VGeW (I4mm) | DFT-r2SCAN | volume: 14.5 Å³/atom
hexagonal MnCoGe (P6$_3$/mmc), under uniaxial strain of +3% in the [11$\bar{2}$0] direction | DFT (LDA) | volume: 11.5 Å³/atom
BaSr2Mg2As4 (C2/m) | DFT-HSE06 | volume: 27.6 Å³/atom
ordered Mg$_{0.5}$Zn$_{0.5}$O (P3m1), 4/4 superlattice | rigid-ion Morse (force field) | volume: 11.8 Å³/atom
Mg$_4$RhAg (P4/mmm), at 1.5 gigapascals | PET-OMAD-S (machine-learned potential) | volume: 17.3 Å³/atom
Cd2Cu2SiGe (P-6m2) | SevenNet-0 (machine-learned potential) (remark: doubtful: it relaxed to a cell whose proportions differ from the given one's by over 8%) | volume: 17.8 Å³/atom
Fe$_5$Ge (Cmmm) | PET-OMat-S (machine-learned potential) | volume: 11.8 Å³/atom
Ag$_2$CdSiSe$_3$Te (Cm), -3% (100) biaxial strain | PET-OMAD-S (machine-learned potential) | volume: 25.4 Å³/atom
ordered Ta$_{0.5}$Nb$_{0.5}$Mo$_3$ (P4/mmm) | DFT-PBEsol | volume: 15.8 Å³/atom
Sn3ZnSeTe3 (Amm2) | DFT-HSE06 | volume: 30.9 Å³/atom
ScGaAlN$_3$ (P3m1), under uniaxial strain of +1% in the [1$\bar{1}$00] direction | DFT-PBEsol | volume: 9.7 Å³/atom
ordered Ge$_{0.625}$Si$_{0.375}$ (Amm2) | DFT-r2SCAN | volume: 21.7 Å³/atom
Rb$_2$HfIBr$_5$ (I4mm) | DFT-PBEsol | volume: 34.8 Å³/atom
Y$_6$BiO$_{12}$ (R$\bar{3}$) | SG4 | volume: 13.7 Å³/atom
ordered Rb$_2$S$_{0.5}$Se$_{0.5}$ (P4/mmm) | DFT-PBEsol | volume: 39.8 Å³/atom
Au3Si (Cmmm) | DFT (LDA) | volume: 16.4 Å³/atom